DFT results

At the GGA-PBE level, PdNi [Imma] shows a theoretical bandgap of 0.00 eV.